{"compound": "Si-I", "system": "cobalt–germanium complex (Coᵢ–Ge_Si), charge +1, spin 1, about C2v symmetry, nucleus: Ge with 4 Si at 2.39 to 2.43 Å and 1 Co at 2.77 Å, part of the defect, 2.77 Å from the atom with the most spin", "method": "HSE06", "net spin on the atom (in its Voronoi cell) [electrons]": -0.009, "net s spin on the atom (in its PAW sphere) [electrons]": 0.002, "net p spin on the atom (in its PAW sphere) [electrons]": -0.008, "net d spin on the atom (in its PAW sphere) [electrons]": 0.002}
{"compound": "4H-SiC", "system": "oxygen–chlorine complex (Oᵢ–Cl_C), 4H polytype, charge 0, spin 1/2, on the quasi-cubic site of C, about Cs symmetry, nucleus: Si with 4 C at 1.87 to 1.89 Å, 4.83 Å from the atom with the most spin, mean of 2 alike", "method": "PBEsol on HSE06 geometries", "net spin on the atom (in its Voronoi cell) [electrons]": 0.009}
{"compound": "monoclinic HfO2", "space_group": "P21/c", "system": "La on Hf's site, charge 0, spin 1/2, about C1 symmetry, nucleus: Hf with 7 O at 2.02 to 2.29 Å, 3.89 Å from the atom with the most spin", "method": "r2SCAN on HSE06 geometries", "net spin on the atom (in its Voronoi cell) [electrons]": 0.004}
{"compound": "alpha-quartz SiO2", "space_group": "P3221", "system": "C on Si's site next to interstitial Cu, charge 0, spin 1/2, about C2 symmetry, nucleus: Si with 4 O at 1.59 to 1.67 Å, 3.76 Å from the atom with the most spin, mean of 2 alike", "method": "PBEsol on HSE06 geometries", "net spin on the atom (in its Voronoi cell) [electrons]": 0.001}
{"compound": "β-Si₃N₄", "system": "interstitial platinum (Ptᵢ), charge -1, spin 1/2, about C3h symmetry, nucleus: Si with 4 N at 1.72 to 1.74 Å, 3.97 Å from the atom with the most spin, mean of 6 alike", "method": "r2SCAN on HSE06 geometries", "remark": "this charge is never the stable one", "net spin on the atom (in its Voronoi cell) [electrons]": 0.003}